the gas-phase dissociative ionization e⁻ + Ir(acac)(C4H6) → Ir(acac)⁺ + 1,3-C4H6 + 2 e⁻ (acac: acetylacetonato, ligand: butadiene) was studied in PBE0-D3(BJ)//ωB97X-D3(BJ) (remark: not checked against measurements; includes a large, rough spin-orbit shift), where its thermochemical threshold energy at 0 K equals 11.02 eV.
the gas-phase dissociative ionization e⁻ + GeCl3(NHMe) → GeCl3⁺ + NHMe + 2 e⁻ was studied in r2SCAN-D4//ωB97X-D3(BJ) (remark: not checked against measurements), where its thermochemical threshold energy at 0 K equals 11.60 eV.
the breakup of a free Ir(OH) molecule into atomic iridium and OH⁻ on electron capture was studied in PBE0-D3(BJ)//ωB97X-D3(BJ) (remark: not checked against measurements), where its thermochemical threshold energy at 0 K equals 1.64 eV.
the gas-phase dissociative ionization e⁻ + nBuOH → nPr + CH2OH⁺ + 2 e⁻ (parent molecule: 1-butanol) was studied in PBE0-D3(BJ)//ωB97X-D3(BJ), where its thermochemical threshold energy at 0 K equals 11.13 eV.